TASK predicts that a Si vacancy near the nitrided SiO2/4H-SiC interfaces on both polar faces (6.4 Å into the 4H-SiC from interface 2, the C face, (000-1), of 4H-SiC against nitrided SiO2, at a site bonded to 4 C) (remark: one site in one model; the defect moves or rebonds away from this site; the same calculation in HSE06 missed its lab check) has a +2/+1 CTL referenced to the 4H-SiC VBM of 1.06 eV, a +1/0 CTL referenced to the 4H-SiC VBM of 1.87 eV and a 0/-1 CTL referenced to the 4H-SiC VBM of 0.92 eV.